According to optB88-vdW, Zn₂SnSiO₆ (R3) (+1% biaxial strain in the (0001) plane) has an electron effective mass of 0.24 m_e. At the DFT-LDA level, NbSe₂Br₂ (C2/m) (+3.6% biaxial strain in the (001) plane) shows an electron effective mass of 0.53 m_e. At the PBE+D3 level, AlCl₃ (aluminum trichloride) (C2/m) (+2.4% biaxial strain in the (001) plane, other dimensions held) shows an electron effective mass of 0.57 m_e. According to LDA (VWN), Ca2ZnMoO6 (I4/m) has an electron effective mass of 2.03 m_e.